| compound | system | method | remark | activation energy Ea with respect to the adsorbed reactant state [eV] | TS energy relative to isolated reactants [eV] | overall Ea (max. rise from any state to a later one, incl. desorption) [eV] |
|---|---|---|---|---|---|---|
| amorphous SiO2 with 4.1 F per nm² | etch step (*O)2SiF2 + HF(g) + H2O(g) → (*O)SiF3 + *OH + H2O(g) (HF breaking the Si-O back bond, with H2O as the proton's relay; once the site has reacted with 1 HF), at the Si that starts bonded to F at 1.56, F at 1.57, O at 1.60 and O at 1.60 Å, whose 1.60 Å bond breaks, 1.45 nm² cell | HSE06-D3(BJ)//r2SCAN+rVV10 with a CCSD(T) cluster correction | r2SCAN+rVV10 missed its lab check on barriers; a barrierless path may exist; a higher saddle may lie on the way; one patch of a glass that a learned potential made; one site of one small amorphous model; the saddle covers only a later part of the step; the surface is metastable, as it has a lower form | 0.33 | -0.49 | 0.47 |